First-principles data

Formula  Space group  System  Theory  DOS within ~0.2 eV of E$_F$ [states/eV per atom]
tetragonal MgY$_4$Te$_5$ (001) surface  #87  9.1 Å slab  LDA  0.611